When ZrWRe [Imma] is calculated with r²SCAN, the magnetic moment is 0.00 μB/atom.

When BeCu2GeSe4 [I-42m] is calculated with HSE, the calculated E_g (direct) is 0.78 eV.